Simulation summary

hybrid DFT (HSE06) predicts that Be_Si in hexagonal chromium disilicide (1 in 18) has a calculated widest gap near the Fermi level of 0.325 eV, a calculated gap between filled and empty levels of 0.325 eV, a net spin moment of the cell of 2 μB and a largest spin moment on one atom of 1.092 μB. When undoped CrSi2 (C40, P6222) is measured, the band gap is 0.35 eV (single crystal). r2SCAN+D3(BJ) predicts that Mg3CdZn2S6 [R3m] has a calculated widest gap near the Fermi level of 2.433 eV and a calculated gap between filled and empty levels of 2.433 eV.